Computed values

formula & space group & case & method & remark & result \\
\hline
TaWMoN$_3$ & P3m1, no. 156 & neutral interstitial C atom, 24-atom supercell, elemental reference states & PBE & doubtful: it includes the strain energy of another functional's geometry & formation energy 4.3 eV \\
TiV$_7$Al$_4$C$_4$ & Pm, no. 6 & - & SCAN & - & density of states within about 0.4 eV of the Fermi level 0.502 states/eV per atom \\
MoSSe & P3m1, no. 156 & 2D form, 1 monolayer & HSE06 & doubtful & ionization potential 5.7 eV \\
In3GaN4 & P3m1 & Al substituting for Ga, 1 in 4 & revPBE+D3(BJ) & doubtful: it includes the strain energy of another functional's geometry & substitution energy -1.5 eV \\
ZrTiPt$_2$Sn$_2$ & R3m, no. 160 & neutral Pt-on-Ti antisite defect, 24-atom supercell, elemental reference states & r2SCAN & - & formation energy 3.8 eV \\
Ga$_3$AsSb$_2$ & Cmc2$_1$, no. 36 & (110) surface plane, 4.1 Å thick film & r2SCAN & - & electron affinity 3.7 eV \\
hexagonal titanium diboride & - & (11$\bar{2}$0) surface plane, 7.5 Å thick film & PBEsol & - & mean distance to the nearest neighbour 1.921 Å; distance between the film's outermost nuclei 6.061 Å; shortest distance between two atoms 1.695 Å \\
LaOI (lanthanum oxyiodide) & P4/nmm, no. 129 & 2D form, 1 monolayer & vdW-DF-cx & - & electron effective mass 0.70 m_e \\
Hf$_2$TiC$_3$ & P2/m, no. 10 & - & LDA & doubtful: it includes the strain energy of another functional's geometry & formation energy -0.9 eV/atom \\
trirutile cobalt tantalate & - & (001) surface plane, 18.0 Å thick film & PET-OMat-S (machine-learned potential) & - & surface energy 1.9 J/m2 \\
TaNbW$_2$O$_8$ & Cmmm, no. 65 & (010) surface plane, 10.4 Å thick film & LDA & - & density of states within about 0.2 eV of the Fermi level 0.476 states/eV per atom \\
PtNiSi$_2$ & Pmc2$_1$, no. 26 & - & LDA & doubtful: it includes the strain energy of another functional's geometry & formation energy -0.6 eV/atom \\